anatase TiO2:Dy,Ta (1 Dy and 1 Ta at Ti sites, 8-formula-unit cell) (minimum-energy configuration among those examined, at zero applied stress) was studied in r2SCAN+rVV10 (remark: this method missed its lab check; these methods wrongly put other TiO2 phases below rutile), where its ΔE vs. rutile equals -13.3 meV per formula unit.
α-PbO2-like TiO2 with Si occupying 1 of the Ti sites in 16 formula units (unstressed) was studied in HSE06 on r2SCAN+rVV10 geometries (remark: the same calculation in r2SCAN+rVV10 missed its lab check; these methods wrongly put other TiO2 phases below rutile; the α-PbO2-type cell's phonons weren't tested), where its ΔE vs. rutile equals 0.9 meV per formula unit.
Within LDA, anatase TiO2 with 1 Ba for Ti and 1 O vacancy in 8 formula units (lowest arrangement found, stress-free) (remark: the same calculation in r2SCAN+rVV10 missed its lab check; the rutile cell is partly reconstructed; the anatase cell is probably only metastable; the anatase cell is partly reconstructed; these methods wrongly put other TiO2 phases below rutile) is found to have a ΔE vs. rutile of -95.5 meV per formula unit.
Mg-doped anatase TiO2 with 1 Mg substituting for Ti and 1 oxygen vacancy per 8 formula units (minimum-energy configuration among those examined, at zero applied stress) was studied in HSE06 on r2SCAN+rVV10 geometries (remark: the same calculation in r2SCAN+rVV10 missed its lab check; the anatase cell is probably only metastable; these methods wrongly put other TiO2 phases below rutile), where its ΔE vs. rutile equals -92.2 meV per formula unit.
Within LDA, α-PbO2-type TiO2 with 1 Pb for Ti and 2 Ta for Ti in 8 formula units (lowest arrangement found, stress-free) (remark: the same calculation in r2SCAN+rVV10 missed its lab check; the α-PbO2-type cell is partly reconstructed; these methods wrongly put other TiO2 phases below rutile; the α-PbO2-type cell's phonons weren't tested) is found to have a ΔE vs. rutile of -140.4 meV per formula unit.
(Ga, Ta) co-doped TiO2 in the α-PbO2 structure (4 Ga and 4 Ta on Ti sites per 8 f.u.) (minimum-energy configuration among those examined, at zero applied stress) was studied in HSE06 on r2SCAN+rVV10 geometries (remark: the same calculation in r2SCAN+rVV10 missed its lab check; these methods wrongly put other TiO2 phases below rutile; the α-PbO2-type cell's phonons weren't tested), where its ΔE vs. rutile equals -89.4 meV per formula unit.
(Al, Sb) co-doped TiO2 in the α-PbO2 structure (1 Al and 1 Sb on Ti sites per 16 f.u.) (minimum-energy configuration among those examined, at zero applied stress) was studied in PBEsol (remark: the same calculation in r2SCAN+rVV10 missed its lab check; these methods wrongly put other TiO2 phases below rutile; the α-PbO2-type cell's phonons weren't tested), where its ΔE vs. rutile equals -6.3 meV per formula unit.
Within r2SCAN+rVV10, anatase TiO2:Mg,Ta (4 Mg and 8 Ta at Ti sites, 12-formula-unit cell) (minimum-energy configuration among those examined, at zero applied stress) (remark: this method missed its lab check; these methods wrongly put other TiO2 phases below rutile) is found to have a ΔE vs. rutile of 117.2 meV per formula unit.
Within HSE06 on r2SCAN+rVV10 geometries, brookite-phase TiO2 with 2 erbium substituted for titanium and 1 oxygen vacancy for every 8 formula units (minimum-energy configuration among those examined, at zero applied stress) (remark: the same calculation in r2SCAN+rVV10 missed its lab check; the brookite cell is partly reconstructed; these methods wrongly put other TiO2 phases below rutile; the brookite cell's phonons weren't tested) is found to have a ΔE vs. rutile of -134.1 meV per formula unit.
Within LDA, anatase TiO2 with 4 Te for Ti in 8 formula units (one quasi-random cell, stress-free) (remark: the same calculation in r2SCAN+rVV10 missed its lab check; functionals give different forms of the rutile cell; the anatase cell is partly reconstructed; functionals give different forms of the anatase cell; these methods wrongly put other TiO2 phases below rutile) is found to have a ΔE vs. rutile of -20.6 meV per formula unit.
α-PbO2-type TiO2 with 2 Sr for Ti and 2 O vacancies in 8 formula units (lowest arrangement found, stress-free) was studied in HSE06 on r2SCAN+rVV10 geometries (remark: the same calculation in r2SCAN+rVV10 missed its lab check; the rutile cell is probably only metastable; the rutile cell is partly reconstructed; functionals give different forms of the rutile cell; the α-PbO2-type cell is probably only metastable; the α-PbO2-type cell is partly reconstructed; these methods wrongly put other TiO2 phases below rutile; the α-PbO2-type cell's phonons weren't tested), where its ΔE vs. rutile equals 74.6 meV per formula unit.
Within PBEsol, brookite TiO2 with 4 Al for Ti and 2 O vacancies in 16 formula units (minimum-energy configuration among those examined, at zero applied stress) (remark: the same calculation in r2SCAN+rVV10 missed its lab check; these methods wrongly put other TiO2 phases below rutile; the brookite cell's phonons weren't tested) is found to have a ΔE vs. rutile of -9.8 meV per formula unit.
brookite TiO2 with 2 Nd for Ti and 1 O vacancy in 8 formula units (lowest arrangement found, stress-free) was studied in HSE06 on r2SCAN+rVV10 geometries (remark: the same calculation in r2SCAN+rVV10 missed its lab check; the rutile cell is partly reconstructed; the brookite cell is probably only metastable; the brookite cell is partly reconstructed; these methods wrongly put other TiO2 phases below rutile; the brookite cell's phonons weren't tested), where its ΔE vs. rutile equals -166.8 meV per formula unit.
Within LDA, Al-doped anatase TiO2 with 2 Al substituting for Ti and 1 oxygen vacancy per 24 formula units (minimum-energy configuration among those examined, at zero applied stress) (remark: the same calculation in r2SCAN+rVV10 missed its lab check; these methods wrongly put other TiO2 phases below rutile) is found to have a ΔE vs. rutile of -26.4 meV per formula unit.
anatase TiO2 co-doped with 1 Sb on Ti and 1 N on O sites per 8 formula units (minimum-energy configuration among those examined, at zero applied stress) was studied in PBEsol (remark: the same calculation in r2SCAN+rVV10 missed its lab check; these methods wrongly put other TiO2 phases below rutile), where its ΔE vs. rutile equals -23.6 meV per formula unit.
Within PBEsol, (Al, H) co-doped anatase TiO2 (1 Al_Ti + 1 H_i in 16 f.u.) (minimum-energy configuration among those examined, at zero applied stress) (remark: the same calculation in r2SCAN+rVV10 missed its lab check; the rutile cell can't hold a distortion that may lower it; these methods wrongly put other TiO2 phases below rutile) is found to have a ΔE vs. rutile of -45.6 meV per formula unit.